Simulation summary

1. ordered Mg0.5Hg0.5Se (Pna21), (100) surface, 14.8 Å slab: r²SCAN surface energy 0.31 J/m2